Formula, Symmetry, Case, Functional, Remark, ⁵⁹Co Fermi contact coupling constant [MHz], Anisotropic ⁵⁹Co hyperfine parameter b (A∥ = a + 2b) [MHz]
diamond-cubic Ge, Fd-3m, "Co on Ge's site, at the measured lattice, charge 0, spin 1/2, about C3v symmetry, nucleus: Co with 4 Ge at 2.35 to 2.38 Å, part of the defect and with the most spin", PBEsol on HSE06 geometries, "transition-metal guests' couplings missed their lab check; another electronic state than HSE06's; may be spin-contaminated; the orbital term is left out, and may be large", -45.8, 76.4
anatase titanium dioxide, -, "substitutional Co on the Ti site, charge -1, spin 2, about Cs symmetry, nucleus: Co with 6 O at 1.88 to 2.09 Å, part of the defect and with the most spin", PBEsol on HSE06 geometries, "transition-metal guests' couplings missed their lab check; the orbital term is left out, and may be large", -123, 40.6
zincblende boron nitride, -, "substitutional Co on the B site, charge +1, spin 1/2, about Cs symmetry, nucleus: Co with 4 N at 1.74 to 1.75 Å, part of the defect and with the most spin", HSE, "transition-metal guests' couplings missed their lab check; the orbital term is left out, and may be large", -70.5, -140